r²SCAN on HSE06 geometries gives Na_Ga in wurtzite GaN (P63mc) (charge 0, spin 1, about Cs symmetry, nucleus: Ga with 4 N at 1.93 to 1.94 Å, 1.94 Å from the atom with the most spin, mean of 2 alike, the higher in isotropic coupling's size of 2 such) a quadrupole coupling eQVzz/h of ⁶⁹Ga of 12.4 MHz and a net spin on the atom (in its Voronoi cell) of -0.007 electrons.